Simulation summary

rev-vdW-DF2 gives IrH(PF3)4 adsorbed on Si-terminated IrSi(011) (axes b < a < c) precovered with 5.1 Cl per nm² (cell cross-section 1.57 nm^2) a r_max(Ir–P), adsorbate-internal bonds of 2.25 Å, a r_max(F–P), adsorbate-internal bonds of 1.58 Å and a length of the Ir–H bond in the adsorbed state of 1.64 Å.